We ran r2SCAN on an extra Na atom in amorphous AlN (charge +1, mean over cells) (remark: a learned potential made the glass) and found that its Bader charge of Na (at the transition state of migration) is 0.79 e, its net spin moment (at the transition state of migration) is 0 μB, its distance from Na to its nearest atom (at the transition state of migration) is 2.08 Å and its strain energy of the glass (at the transition state of migration) is 2.33 eV.
We ran r2SCAN+rVV10 on rescaled r2SCAN geometries on one N atom captured by the Ta monovacancy in tantalum carbide (space group Fm-3m, cubic) (N coordination: 5 Ta, host C off-site, includes vacancy creation, reference states: gaseous N2 for N, pure element for removed Ta) (remark: not checked against measurements) and found that its solution energy (without zero-point energy) is 4.59 eV and its solution energy (with zero-point energy from r2SCAN) is 4.60 eV.
We ran harmonic transition-state theory on RPBE//rev-vdW-DF2 on the elementary step Al(N(CH3)2)2Cl* → Al(N(CH3)2)2* + Cl* over the Al–Ni-terminated (110) surface of NiAl (remark: the saddle has no imaginary mode on a rigid slab) and found that its log10 of the forward rate constant in s⁻¹ (200 °C) is 6.0, its log10 of the forward rate constant in s⁻¹ (300 °C) is 7.5, its log10 of the forward rate constant in s⁻¹ (400 °C) is 8.5, its log10 of the backward rate constant in s⁻¹ (300 °C, per site at unit coverages) is 13.1 and its log10 of the reaction probability per collision from the gas (300 °C) is -3.9.
When the perovskite phase of SrHfO3 (stress-free Pnma structure, pseudocubic axes a ≤ b ≤ c, single domain, 0 K, constant strain) is calculated with PBEsol, the lowest principal static permittivity is 27.6, the middle principal static permittivity is 31.0 and the highest principal static permittivity is 31.4.